Al2Ni10Y3Ca2 [Imm2, no. 44], helium interstitial (He_i) | r²SCAN (remark: in a cell of 17 atoms) | E_bind (single He interstitial) -0.88 eV | change in cell volume induced by one extra helium atom 3.1 Å³
Na2Mg2NiGa4Al18Ti2O41 [Cm], interstitial He | r²SCAN | E_bind (single He interstitial) -0.36 eV | change in cell volume induced by one extra helium atom 0.9 Å³ | change in total magnetization of the cell upon insertion of one He atom 0.00 Bohr magnetons
NaZr8TaC8Bi2 [P3m1, no. 156], helium interstitial (He_i) | r²SCAN | E_bind (single He interstitial) -0.76 eV | change in cell volume induced by one extra helium atom 3.3 Å³ | change in total magnetization of the cell upon insertion of one He atom 0.00 Bohr magnetons
Zr2La2O7 pyrochlore, helium interstitial (He_i) | r²SCAN | E_bind (single He interstitial) -0.89 eV | change in cell volume induced by one extra helium atom 2.5 Å³ | change in total magnetization of the cell upon insertion of one He atom 0.00 Bohr magnetons